Computed values

DFT-PBEsol gives A15 Nb3Os in Pm-3n a ΔEf of -0.25 eV per atom.
r2SCAN+rVV10 predicts that the (100) surface of Cs2AsCl5 in I4mm has an E_surf of 0.21 J/m2.
DFT (r2SCAN) predicts that a (120)-oriented surface of Rh5Ge3 in Pbam, orthorhombic has a WF of 4.67 eV.
r2SCAN+rVV10 predicts that ε-AuSn2 has a bulk elastic modulus of 74 GPa.
DFT (r2SCAN) predicts that half-Heusler TiCoSb in F-43m has a calculated minimum direct band gap of 1.93 eV.
hybrid DFT (HSE06) predicts that Ca(SH)Br in P63mc, hexagonal has a calculated Eg of 5.34 eV.
DFT (r2SCAN) gives Hf5MnRu4 in P4/mmm a bulk elastic modulus of 199 GPa.
DFT (r2SCAN) predicts that HfTi2N3 in C2/m, monoclinic has a surface energy weighted by Wulff facet area fractions of 1.45 J/m2, a largest {hkl} Wulff area fraction of 63 %, a flatness of the Wulff construction of 1.185, a particle elongation (Gibbs–Wulff construction) of 1, a Wulff shape sphericity Ψ of 0.80 and a 5 nm particle formation energy of -1.769 eV per atom.
G₀W₀@r2SCAN (with r2SCAN's spin-orbit coupling added) gives MgHgTe2 in I-42d a calculated smallest direct gap from G0W0 with spin-orbit coupling of 1.61 eV and a calculated minimum direct gap minus fundamental gap from G0W0 with spin-orbit coupling of 0.00 eV.
HSE06 with spin-orbit coupling where it matters, at 300 K predicts that gallium iodate (Ga(IO3)3) in P63, hexagonal has an electron density-of-states effective mass (HSE06) of 1.38 mₑ.
DFT (r2SCAN) predicts that a (100)-oriented surface of Pd13B2 in P-1, triclinic has a WF of 4.81 eV.
DFT (r2SCAN) gives a (101)-oriented surface of Ca3PtZn2 in Pnma, orthorhombic a WF of 2.67 eV.